Calculated properties

Co adatom on free-standing graphene with a divacancy, at the minimum-energy position by r2SCAN+rVV10 (remark: the spin state depends on the k-mesh) => Hirshfeld moment of Co 1.73 μB, net spin moment 1 μB